HfTaHgC in R3m, no. 160 by PBEsol => heat of formation -0.56 eV per atom
CdZnO₂ in Pmc2₁, no. 26 by r²SCAN => heat of formation -1.40 eV per atom
La₁₆As₂O₁₆Te₃Se₂ in Immm, no. 71 by r2SCAN+rVV10 => heat of formation -3.28 eV per atom
WSe₂ in P6₃mc, no. 186 by r2SCAN+rVV10 => heat of formation -0.61 eV per atom [measured: WSe2 (P63/mmc): formation enthalpy -190.2 kJ/mol (298.15 K, third-law evaluation of vapour pressures at 1173-1423 K, uncertainty 10 kJ/mol, Knudsen effusion)]
Na₃SrNiBi₅ in P2₁/m, no. 11 by r2SCAN+rVV10 => heat of formation -0.42 eV per atom
YSc₄O in Cmcm, no. 63 by r²SCAN => heat of formation -0.94 eV per atom
CsAgIn2Te4 in P3121 by r2SCAN+rVV10 => heat of formation -0.55 eV per atom
bixbyite Al₂O₃ by HSE06 => heat of formation -3.12 eV per atom [measured: Al2O3 (phase not stated): formation enthalpy -400 kcal/mol (thermodynamic measurements)]
CrTc₂C₂ in P6₃/mmc, no. 194 by PBEsol => heat of formation -0.11 eV per atom
Y₃GaN in Pm3̄m, no. 221 by r²SCAN => heat of formation -1.12 eV per atom
Ge₃TeSe₂ in C2/m, no. 12 by r2SCAN+rVV10 => heat of formation -0.17 eV per atom
Na₄B₅C₅ in Ima2, no. 46 by r²SCAN => heat of formation -0.10 eV per atom
BaNb₂O₆ in Amm2, no. 38 by r²SCAN => heat of formation -3.06 eV per atom
BeAl₂SiO₆ in P4₂/nmc, no. 137 by r²SCAN => heat of formation -3.15 eV per atom
Sc₃S₄ in I4/mmm, no. 139 by r²SCAN => heat of formation -2.17 eV per atom
Ge₅Se₄S in C2/m, no. 12 by r2SCAN+rVV10 => heat of formation -0.16 eV per atom
InTiNbO₆ in P4₂nm, no. 102 by r²SCAN => heat of formation -2.74 eV per atom
LiCoPd₂Be₁₄ in P3m1, no. 156 by r²SCAN => heat of formation -0.25 eV per atom
Ca2ReC2 in Pnma by PBEsol => heat of formation 0.00 eV per atom
SiO₂ in P4̄, no. 81 by PBEsol => heat of formation -2.83 eV per atom [measured: SiO2 (alpha quartz, P3121): formation enthalpy -910.94 kJ/mol]
YSbO₃ in R3̄, no. 148 by vdW-DF-cx => heat of formation -2.45 eV per atom
ZrPtBe in Pnma, no. 62 by r²SCAN => heat of formation -0.91 eV per atom
Hg₃V₂O₆ in P1̄, no. 2 by HSEsol => heat of formation -1.64 eV per atom
CaPbTi₂O₆ in Pmn2₁, no. 31 by r2SCANh => heat of formation -2.98 eV per atom